{"compound": "stepwise complex formation equilibrium [SbF3(H2O)2] + F⁻ ⇌ [SbF4(H2O)]⁻ + H2O in aqueous medium", "method": "ωB97M-V/SMD//B3LYP-D4 with 12 explicit outer waters plus a DLPNO-CCSD(T) correction found without them", "remark": "the same calculation in ωB97M-V/SMD missed its lab check; the method's mean absolute error on like measurements is 2.3 log units", "log10 K_assoc at T = 25 °C": 3.7}
{"compound": "complex-formation step [Au(H2O)2]⁺ + NO3⁻ → [Au(NO3)(H2O)] + H2O in aqueous medium", "system": "ligand, in any protonation state: nitrate", "method": "DLPNO-CCSD(T)/CBS//B3LYP-D4 plus ωB97M-V/SMD solvation with no outer waters", "remark": "the same calculation in ωB97M-V/SMD missed its lab check; the method's mean absolute error on like measurements is 9.5 log units", "log10 K_assoc at T = 25 °C": 4.7}
{"compound": "the aqueous equilibrium [In(H2O)6]³⁺ + C2H7NO ⇌ [In(C2H7NO)(H2O)4]³⁺ + 2 H2O", "system": "ligand, in any protonation state: ethanolamine", "method": "ωB97M-V/SMD//B3LYP-D4 with 12 explicit outer waters plus a DLPNO-CCSD(T) correction found without them", "remark": "the same calculation in ωB97M-V/SMD missed its lab check; the method's mean absolute error on like measurements is 2.3 log units; a structure keeps a stray imaginary mode", "log10 K_assoc at T = 25 °C": 6.2}
{"compound": "displacement of 3 H2O from [Co(H2O)6]²⁺(aq) by C4H13N3(aq) to form [Co(C4H13N3)(H2O)3]²⁺(aq)", "system": "ligand, in any protonation state: diethylenetriamine", "method": "r2SCAN-D4/SMD//B3LYP-D4 with 12 explicit outer waters", "remark": "the same calculation in ωB97M-V/SMD missed its lab check; the method's mean absolute error on like measurements is 1.9 log units", "log10 K_assoc at T = 25 °C": 12.9}
{"compound": "stepwise complex formation equilibrium [MoF4(H2O)2] + F⁻ ⇌ [MoF5(H2O)]⁻ + H2O in aqueous medium", "method": "ωB97M-V/SMD//B3LYP-D4 with 12 explicit outer waters", "remark": "this method missed its lab check; the method's mean absolute error on like measurements is 1.8 log units", "log10 K_assoc at T = 25 °C": 1.1, "standard molar Gibbs energy of reaction at 25 °C [kJ/mol]": -6.3}
{"compound": "reaction of [Bi(NH3)4(H2O)4]³⁺ with NH3 in water to yield [Bi(NH3)5(H2O)3]³⁺ and H2O", "method": "ωB97M-V/SMD//B3LYP-D4 with 12 explicit outer waters", "remark": "this method missed its lab check; the method's mean absolute error on like measurements is 1.8 log units", "log10 K_assoc at T = 25 °C": -0.4, "standard molar Gibbs energy of reaction at 25 °C [kJ/mol]": 2.3}
{"compound": "the aqueous equilibrium [Cu(C3H4N2)(H2O)3]⁺ + C3H4N2 ⇌ [Cu(C3H4N2)2]⁺ + 3 H2O", "system": "ligand, in any protonation state: pyrazole", "method": "PBE0-D3(BJ)/SMD//B3LYP-D4 with 12 explicit outer waters", "remark": "the same calculation in ωB97M-V/SMD missed its lab check; the method's mean absolute error on like measurements is 2.2 log units", "log10 K_assoc at T = 25 °C": 2.0}
{"compound": "binding of C4H5NO4²⁻ to [Ga(H2O)6]³⁺ in water to give [Ga(C4H5NO4)(H2O)3]⁺ and 3 H2O", "system": "ligand, in any protonation state: L-aspartate", "method": "ωB97M-V/SMD//B3LYP-D4 with 12 explicit outer waters", "remark": "this method missed its lab check; the method's mean absolute error on like measurements is 1.8 log units", "log10 K_assoc at T = 25 °C": 14.9, "standard molar Gibbs energy of reaction at 25 °C [kJ/mol]": -85.2}
{"compound": "reaction [Fe(H2O)6]³⁺ + C6H5O3⁻ ⇌ [Fe(C6H5O3)(H2O)4]²⁺ + 2 H2O in aqueous solution", "system": "ligand, in any protonation state: maltolate", "method": "r2SCAN-D4/SMD//B3LYP-D4 with no outer waters", "remark": "the same calculation in ωB97M-V/SMD missed its lab check; the method's mean absolute error on like measurements is 8.8 log units", "log10 K_assoc at T = 25 °C": 31.7}
{"compound": "the aqueous equilibrium [RuF4(H2O)2]⁻ + F⁻ ⇌ [RuF5(H2O)]²⁻ + H2O", "method": "ωB97M-V/SMD//B3LYP-D4 with no outer waters", "remark": "this method missed its lab check; the method's mean absolute error on like measurements is 8.1 log units", "log10 K_assoc at T = 25 °C": 7.2, "standard molar Gibbs energy of reaction at 25 °C [kJ/mol]": -41.3}
{"compound": "the aqueous equilibrium [Fe(H2O)6]²⁺ + C6H5O7³⁻ ⇌ [Fe(C6H5O7)(H2O)3]⁻ + 3 H2O", "system": "ligand, in any protonation state: citrate", "method": "PBE0-D3(BJ)/SMD//B3LYP-D4 with 12 explicit outer waters", "remark": "the same calculation in ωB97M-V/SMD missed its lab check; the method's mean absolute error on like measurements is 2.2 log units", "log10 K_assoc at T = 25 °C": 13.9}
{"compound": "reaction [Ru(H2O)6]³⁺ + C9H6NO⁻ ⇌ [Ru(C9H6NO)(H2O)4]²⁺ + 2 H2O in aqueous solution", "system": "ligand, in any protonation state: 8-hydroxyquinolinate", "method": "ωB97M-V/SMD//B3LYP-D4 with 12 explicit outer waters", "remark": "this method missed its lab check; the method's mean absolute error on like measurements is 1.8 log units", "log10 K_assoc at T = 25 °C": 19.7, "standard molar Gibbs energy of reaction at 25 °C [kJ/mol]": -112.4}
{"compound": "reaction of [Ru(H2O)6]³⁺ with C6H5N3 in water to yield [Ru(C6H5N3)(H2O)5]³⁺ and H2O", "system": "ligand, in any protonation state: benzotriazole", "method": "ωB97M-V/SMD//B3LYP-D4 with 12 explicit outer waters", "remark": "this method missed its lab check; the method's mean absolute error on like measurements is 1.8 log units; a structure keeps a stray imaginary mode", "log10 K_assoc at T = 25 °C": 5.5, "standard molar Gibbs energy of reaction at 25 °C [kJ/mol]": -31.3}
{"compound": "the aqueous equilibrium [Zn(C2H4NO2)(H2O)4]⁺ + C2H4NO2⁻ ⇌ [Zn(C2H4NO2)2(H2O)2] + 2 H2O", "system": "ligand, in any protonation state: glycinate", "method": "ωB97M-V/SMD//B3LYP-D4 with 12 explicit outer waters", "remark": "this method missed its lab check; the method's mean absolute error on like measurements is 1.8 log units", "log10 K_assoc at T = 25 °C": 4.3, "standard molar Gibbs energy of reaction at 25 °C [kJ/mol]": -24.4}
{"compound": "the aqueous equilibrium [TaF6]⁻ + F⁻ ⇌ [TaF7]²⁻", "method": "LC-ωPBE-D3(BJ)/SMD//B3LYP-D4 with no outer waters", "remark": "the same calculation in ωB97M-V/SMD missed its lab check; the method's mean absolute error on like measurements is 8.8 log units", "log10 K_assoc at T = 25 °C": 6.4}
{"compound": "reaction of [Bi(H2O)8]³⁺ with C6H5N3 in water to yield [Bi(C6H5N3)(H2O)7]³⁺ and H2O", "system": "ligand, in any protonation state: benzotriazole", "method": "r2SCAN-D4/SMD//B3LYP-D4 with 12 explicit outer waters", "remark": "the same calculation in ωB97M-V/SMD missed its lab check; the method's mean absolute error on like measurements is 1.9 log units", "log10 K_assoc at T = 25 °C": -2.5}